Computed values

ordered In₀.₂₅Al₀.₇₅Sb₀.₆₂₅As₀.₃₇₅ (P3m1, trigonal), -1.5% isotropic strain within the (0001) plane by TASK → median energy of the optical transitions 4.949 eV
ordered Mg₀.₅Cd₀.₅Se (Amm2, orthorhombic) by GGA-PBEsol → median energy of the optical transitions 5.269 eV
SeO2 (P42/mbc), -1.2% uniaxial strain along [100] by r2SCAN+D3(BJ) → median energy of the optical transitions 7.224 eV, energy relative to the unstrained cell 0.223 meV/atom, uniaxial stress, positive in tension -0.288 GPa
Ag₂AsOF₅ (Imm2, orthorhombic), +2% isotropic strain within the (001) plane by GGA-PBEsol → median energy of the optical transitions 9.071 eV, energy relative to the unstrained cell 2.274 meV/atom, mean in-plane stress, positive in tension 1.378 GPa
thortveitite-type scandium digermanate, external pressure of 12 GPa by GGA-PBEsol → median energy of the optical transitions 9.008 eV
PbBi2S4 (Cmcm) by TPSS → median energy of the optical transitions 3.050 eV
chalcopyrite silver aluminum diselenide, ε_[001] = -1%, uniaxial by r²SCAN → median energy of the optical transitions 5.857 eV, energy relative to the unstrained cell 0.223 meV/atom, uniaxial stress, positive in tension -0.282 GPa
Bi4Ge3O12 (I4/mmm), +1.5% uniaxial strain along [110] by rev-vdW-DF2 → median energy of the optical transitions 6.118 eV, energy relative to the unstrained cell 1.699 meV/atom, uniaxial stress, positive in tension 3.116 GPa
yttrium zinc tin oxide (Y₂ZnSnO₆) (C2/m, monoclinic), external pressure of 7.5 GPa by GGA-PBEsol → median energy of the optical transitions 8.355 eV
HfZr3S6Se2 (P3m1) by TM → median energy of the optical transitions 3.456 eV
Cd3HgS4 (Amm2), -0.75% biaxial strain in the (010) plane by mBJ → median energy of the optical transitions 6.936 eV
HgZn₅S₅Se (P3m1, trigonal), ε_[0001] = -1.6%, uniaxial by r²SCAN → median energy of the optical transitions 6.354 eV, energy relative to the unstrained cell 2.146 meV/atom, uniaxial stress, positive in tension -1.807 GPa